Simulation summary

At the HSE06 with spin-orbit coupling where it matters, over all directions level, AuPO₄ (gold(III) phosphate) (C2/c) shows an effective mass of electrons of 4.51 m₀.
At the HSE06 with spin-orbit coupling where it matters, over all directions level, ZnO (zinc oxide) shows an effective mass of electrons of 0.25 m₀. Experiment gives ZnO (P63mc) an electron mass of 0.25 m_e (bare mass, polaron effect removed, cyclotron resonance).
At the r2SCAN+rVV10, without spin-orbit coupling, over all directions level, orthorhombic strontium zirconate (Pnma) shows an effective mass of electrons of 0.80 m₀.
At the r2SCAN+rVV10, without spin-orbit coupling, over all directions level, Sr₂MgTi₃O₉ (P4/mmm) shows an effective mass of electrons of 0.68 m₀.
According to r2SCAN, over all directions, TiS₃ (titanium trisulfide) (P2₁/m) has an effective mass of electrons of 0.89 m₀.
According to HSE06 with spin-orbit coupling where it matters, over all directions, Ca3CdO4 (Cmmm) has an effective mass of electrons of 0.37 m₀.
According to HSE06 with spin-orbit coupling where it matters, over all directions, erbium titanate pyrochlore (remark: without spin-orbit coupling) has an effective mass of electrons of 1.12 m₀.
At the r2SCAN+rVV10 level, Bi₃WO₇ (C2) shows an effective mass of electrons of 1.37 m₀.